Calculated properties

Compound; Space group; System; Method; Remark; Result
CaF2; Fm-3m; B migration by the interstitial mechanism, path: the lowest for long-range travel, charge -1; HSE06; "a rival form or path lies close; not checked against measurements"; ΔV_m (> 0 if the migration barrier rises under compression) -0.2 Å3
a shorted capacitor of polar (Pca21) Hf0.5Zr0.5O2 (001) between RuAl(110) electrodes; -; 8 cation planes thick, ordered alloy, CsCl-type RuAl strained to fit the film, abrupt single-domain model, polarization counted from cubic fluorite, with 1/2 H added for each outermost cation at its top interface, at the top electrode; spin-polarized r²SCAN+rVV10 on geometries relaxed without spin; "the same calculation in r2SCAN+rVV10 missed its lab check; includes any change in the interface's bonding"; ΔΦ_B for electrons (P away from electrode − P toward electrode) -0.43 eV
α-AlF3(11-20); -; reaction Al* + 3 F* + 2 NH3(g) → Al vacancy + AlF3(NH3)2(g) at a top Al atom (originally bonded to 5 F), 1.39 nm² cell; RPBE//r²SCAN+rVV10; not checked against measurements; net reaction energy per atom removed 0.12 eV
m-zirconia; -; Cr incorporated on the Zr sublattice, charge -2, spin 2, about C1 symmetry, nucleus: Zr with 7 O at 2.05 to 2.32 Å, 3.52 Å from the atom with the most spin; HSE06; "hardly checked against measurements for such a metal; the isotropic part lacks core polarization"; ⁹¹Zr anisotropic hyperfine coupling constant b (A∥ = a + 2b) -0.18 MHz
bare hexagonal La2O3(0001); -; reacted EtSH (split into C2H5S (on La) and H (on O)), coverage 0.83 per nm²; r²SCAN on r²SCAN+rVV10 geometries; other products may be lower; vacuum level (VL) shift due to the adsorbate, referenced to the adsorbate-free surface -0.07 eV
the reaction IrCl(CO)3* → IrCl(CO)2* + CO* on Ir(111) precovered with 5.8 CH3 per nm²; -; 1.03 nm² cell; r²SCAN+rVV10//rev-vdW-DF2; "the same calculation in rev-vdW-DF2 missed its lab check on clean surfaces' barriers; an adsorbed state may be short-lived; the saddle has no imaginary mode on a rigid slab; the layer rearranges into a higher form than its reference, and a lower one may exist"; E_TS − E_IS, with the adsorbed reactant as initial state 0.31 eV
clean (0001) surface of cobalt; -; "surface Co atom (bonded to 9 Co, and to C and O of the adsorbate; level with the adsorbate-free surface's top heavy atom; one of 2 alike) beside intact adsorbed CoCp(CO)2, at a coverage of 1.19/nm²"; RPBE ΔSCF on r²SCAN+rVV10 geometries; "its lab check passed, but had no case like this; its calibration, in a metal, may not carry over; about the mean of a spin-split line"; Co 2p3/2 binding energy (referenced to the Fermi level, calibrated to one measured line) 778.21 eV
clean (0001) surface of titanium; -; "C atom (in CH3O; bonded to 3 H and O) of reacted MeOH (split into CH3O (on Ti) and H (on Ti)), at a coverage of 0.84/nm²"; r²SCAN ΔSCF on r²SCAN+rVV10 geometries; "not checked against measurements; other products may be lower"; "core-level C 1s binding-energy shift (relative to C bonded to 3 H and O in gaseous MeOH, after adding the adsorbate-free surface's work function) -1.49 eV; initial-state part of the C 1s shift (relative to C bonded to 3 H and O in gaseous MeOH, after adding the adsorbate-free surface's work function) 1.49 eV; final-state (screening) part of the C 1s shift (relative to C bonded to 3 H and O in gaseous MeOH, after adding the adsorbate-free surface's work function) -2.98 eV"
clean (10-10) facet of GaN; -; ordered monolayer of the phosphonic acid C10H6F17O3P (R-PO(OH)2 → RPO3H* + H*, R = 1H,1H,2H,2H-perfluorodecyl, H* on a surface anion), coverage 2.03 molecules nm⁻², 1 per surface cell; r²SCAN+rVV10 on rev-vdW-DF2 geometries; "this kind of calculation missed its lab check; such changes were mostly too negative; protons moved, so the layer isn't quite the equation's product"; work function shift relative to the uncoated surface, from the vacuum potential step in the absence of band bending 0.69 eV
In-Ga-Zn oxide (amorphous, 1:3:2 metal atomic ratio); -; "O atom (bonded to 3 Ga; 3.76 Å from the defect) at interstitial H (charge +1; as a hydroxyl; nearest metals Ga at 2.4 Å, Zn at 2.6 Å, Ga at 2.7 Å, Ga at 2.9 Å and Zn at 3.0 Å)"; r²SCAN; "such values missed their lab check; a learned potential made the glass"; "oxygen-17 quadrupolar coupling C_Q 4.65 MHz; η_Q 0.55"
amorphous ternary oxide containing indium and zinc in a mole ratio of 1 to 5; -; "O atom (neighbours Zn at 1.95 Å (which has 4 O), Zn at 1.98 Å (4 O), In at 2.13 Å (5 O), In at 2.28 Å (5 O); 2.48 Å from the defect) at an O vacancy (charge 0; the missing O was bonded to 2 In and 2 Zn; nearest metals Zn at 1.7 Å, In at 1.9 Å, In at 2.3 Å, Zn at 2.3 Å and Zn at 2.9 Å)"; r²SCAN; "such values missed their lab check; a learned potential made the glass; it may ionize in a larger cell"; "oxygen-17 quadrupolar coupling C_Q -1.80 MHz; η_Q 0.07"
Si0.5Ge0.5(001)-(2×1) at the Si in-plane lattice parameter (ε = −2.0%), otherwise clean; -; "reaction SbH* → Sb* + H* (decomposition of an adsorbed fragment; the group's H moves to a surface Si atom that is two bonds from its site) bridging the two atoms of one dimer (Si and Si), cell cross-section 2.36 nm² parallel to the surface"; HSE06-D3(BJ)//r²SCAN+rVV10; "not checked against measurements; one random arrangement of the alloy"; "ΔE_rxn -0.12 eV; reaction energy to the product, at the best site found -0.26 eV"
a-Sc2O3; -; one He atom, at one cell's bottleneck, in a ring of 3 Sc and 3 O atoms, centred 1.82 Å from the nearest atom of the undisturbed glass, closest contact He to O 2.01 Å; transition-state theory on r²SCAN+rVV10; "not checked against measurements; a learned potential made the glass; uncertain by an order of magnitude or more; a real film may be far more permeable"; "log₁₀[P/(mol m⁻¹ s⁻¹ Pa⁻¹)] (that cell, dilute gas, 25 °C) -42.9; log₁₀[P/(mol m⁻¹ s⁻¹ Pa⁻¹)] (that cell, dilute gas, 200 °C) -32.1; log₁₀[P/(mol m⁻¹ s⁻¹ Pa⁻¹)] (that cell, dilute gas, 400 °C) -26.6"
bare α-Al2O3(0001); -; recoil ejection of O from the surface, kick 50° from the outward normal at a random open azimuth to the O atom, which has 3 O-Al bonds to the surface and lies 0.14 Å below the highest atom, 1.37 nm² cell at 0 K, one trajectory after a recoil of 15.08 eV; r²SCAN molecular dynamics; -; "increase in potential energy at t = 6.21 fs 2.57 eV; increase in potential energy at t = 12.51 fs 5.78 eV; increase in potential energy at t = 19.26 fs 7.84 eV; increase in potential energy at t = 26.87 fs 8.60 eV; increase in potential energy at t = 35.14 fs 9.17 eV; increase in potential energy at t = 42.84 fs 9.55 eV"
ruthenium; P6_3/mmc, #194; cleavage fracture on a (0001) plane decorated with Al_Ru substitutional defects, Γ_Al = 7.9 nm⁻² (1 per 2 primitive 2D cells), cell charge q = 0, cleaved between atomic planes spaced by 2.13 Å; r²SCAN; r2SCAN probably overstates the clean faces' magnetism; normal traction T_n at rigid opening δ = 2.2 Å 6.04 GPa
P in place of Si at the coincidence-lattice heterointerface of C54 TiSi2(001) and Ta-terminated WC-type TaN(0001); -; 1 solute per 1.38 nm², 7:19 surface-cell coincidence, twist 4.2°, TaN strain -1.2% and -1.8%, axes set so that a < b < c; RPBE; "the same calculation in r2SCAN missed its lab check; an idealized interface, with no sites tried inside the TaN; the conductor would break within itself first"; Rice-Wang strengthening energy per solute atom (positive = strengthening, negative = embrittling), solute remaining on the TaN surface -0.90 eV